r²SCAN molecular dynamics predicts that the recoil ejection of HfCl from the surface of (-111) surface of monoclinic HfO2, originally clean, then Cl-substituted (O replaced by 2 Cl, 3.1 per nm²) (kick along the outward normal to the group HfCl as a whole with ligands that it shared with its neighbours, which has 4 Hf-O, 1 Hf-Cl and 1 Cl-Hf bonds to the surface and whose Hf lies 2.33 Å below the highest atom, 1.31 nm² cell at 0 K, one trajectory after a recoil of 25.31 eV) has an increase in potential energy at t = 101.2 fs of 12.95 eV, an increase in potential energy at t = 127.43 fs of 15.78 eV, an increase in potential energy at t = 155.63 fs of 15.95 eV, an increase in potential energy at t = 195.96 fs of 17.18 eV, an increase in potential energy at t = 235.58 fs of 17.17 eV and an increase in potential energy at t = 284.21 fs of 17.81 eV.